Computed values

r2SCAN run on delta-Pd2Al3 [P-3m1, No. 164], niobium on the palladium site (Nb_Pd), substituted fraction x = 1/18 finished: a = 4.230 Å, c lattice constant = 5.200 Å, ⟨dNN⟩ (dopant site, 11-fold coordination) = 2.755 Å, relative change in volume per atom = 1.332 %
r2SCAN run on Sc3RhAl3Si2 [P-62m], Zn substituting for Al, 1 in 9 finished: a = 6.576 Å, c lattice constant = 4.066 Å, ⟨dNN⟩ (dopant site, 12-fold coordination) = 2.860 Å, relative change in volume per atom = -0.276 %